r2SCAN predicts that polar orthorhombic (Pca21) HfO2 with Nd on 18.8% of the cation sites and compensating vacancies on 4.69% of the O sites (stress-free, one quasi-random Hf26Nd6O61 cell) (remark: not checked against measurements; the polar phase is strongly distorted) has an average high-frequency dielectric constant ε∞ of 4.58.

LDA gives ZrO2:(Y,Nb) in the polar Pca2₁ phase, on 12.5% and 12.5% of cation sites respectively (zero pressure, one Zr24Y4Nb4O64 SQS) (remark: not checked against measurements) an average high-frequency dielectric constant ε∞ of 5.59.

HSE06 gives the tetragonal polymorph of ZrO2 (P42/nmc) with titanium replacing 37.5% of the host cations (zero pressure, one Zr20Ti12O64 SQS) (remark: not checked against measurements; the tetragonal cell is distorted, and is tetragonal only on average) an average high-frequency dielectric constant ε∞ of 5.04.

HSE06 gives polar orthorhombic (Pca21) Hf0.5Zr0.5O2 with Ba on 3.12% of the cation sites and compensating vacancies on 1.56% of the O sites (stress-free, one quasi-random Zr16Hf15BaO63 cell) (remark: not checked against measurements) an average high-frequency dielectric constant ε∞ of 4.53.

r2SCAN+rVV10 predicts that monoclinic (P21/c) HfO2 with Zr on 25% of the cation sites, with the dopants filling adjacent cation planes in turn, normal to the polar phase's c axis (stress-free, Hf24Zr8O64 cell) (remark: not checked against measurements) has an average high-frequency dielectric constant ε∞ of 4.66.

PBEsol predicts that (La, W) co-doped monoclinic Hf0.5Zr0.5O2 (P21/c) with 12.5% La and 6.25% W on the cation sites (zero pressure, one Hf13Zr13La4W2O64 SQS) (remark: not checked against measurements; the monoclinic phase is strongly distorted) has an average high-frequency dielectric constant ε∞ of 5.19.

HSE06 gives Hf0.5Zr0.5O2 in the tetragonal P42/nmc structure with Zn replacing 6.25% of the cations, charge-balanced by vacancies on 3.12% of the O sites (zero pressure, one Hf15Zr15Zn2O62 SQS) (remark: not checked against measurements) an average high-frequency dielectric constant ε∞ of 4.50.

r2SCAN gives tetragonal (P42/nmc) HfO2 with Gd on 12.5% of the cation sites, Ge on 6.25% of the cation sites and compensating vacancies on 3.12% of the O sites (stress-free, one quasi-random Hf26Gd4Ge2O62 cell) (remark: not checked against measurements; the tetragonal cell is distorted, and is tetragonal only on average) an average high-frequency dielectric constant ε∞ of 4.60.

r2SCAN gives Hf0.5Zr0.5O2:(La,Ta) in the polar Pca2₁ phase, on 6.25% and 6.25% of cation sites respectively (zero pressure, one Hf14Zr14La2Ta2O64 SQS) (remark: not checked against measurements) an average high-frequency dielectric constant ε∞ of 4.91.

PBEsol gives monoclinic (P21/c) ZrO2 with La on 6.25% of the cation sites and Ta on 6.25% of the cation sites (stress-free, one quasi-random Zr28La2Ta2O64 cell) (remark: not checked against measurements) an average high-frequency dielectric constant ε∞ of 5.33.

HSE06 gives germanium-doped ZrO2, monoclinic P21/c polymorph, 18.8% cation-site doping (zero pressure, one Zr26Ge6O64 SQS) (remark: not checked against measurements; the monoclinic phase is strongly distorted) an average high-frequency dielectric constant ε∞ of 4.41.

PBEsol gives polar orthorhombic (Pca21) ZrO2 with Cr on 6.25% of the cation sites and compensating vacancies on 1.56% of the O sites (zero pressure, one Zr30Cr2O63 SQS) (remark: not checked against measurements) an average high-frequency dielectric constant ε∞ of 5.61.

LDA predicts that polar orthorhombic (Pca21) ZrO2 with Mn on 9.38% of the cation sites and compensating vacancies on 4.69% of the O sites (stress-free, one quasi-random Zr29Mn3O61 cell) (remark: not checked against measurements; a more distorted form of the stress-free polar phase is lower) has an average high-frequency dielectric constant ε∞ of 5.64.

r2SCAN+rVV10 gives tetragonal (P42/nmc) Hf0.5Zr0.5O2 with Mg on 3.12% of the cation sites and compensating vacancies on 1.56% of the O sites (clamped to the polar phase's (111) plane at 0% biaxial strain, in its own lowest orientation, one quasi-random Zr16Hf15MgO63 cell) (remark: not checked against measurements) an average high-frequency dielectric constant ε∞ of 4.87.

LDA predicts that P21/c-phase HfO2 with 3.12% of cation sites Al, 3.12% of cation sites Gd and 1.56% of O sites vacant to compensate charge (zero pressure, one Hf30AlGdO63 SQS) (remark: not checked against measurements) has an average high-frequency dielectric constant ε∞ of 4.91.

PBEsol gives Hf0.5Zr0.5O2 in the tetragonal P42/nmc structure with Ba replacing 3.12% of the cations, charge-balanced by vacancies on 1.56% of the O sites (in-plane cell vectors of the polar phase's (001) plane scaled by +3% biaxial strain, own orientation of lowest energy, one special quasi-random Zr16Hf15BaO63 cell) (remark: not checked against measurements; the tetragonal cell is distorted, and is tetragonal only on average) an average high-frequency dielectric constant ε∞ of 5.16.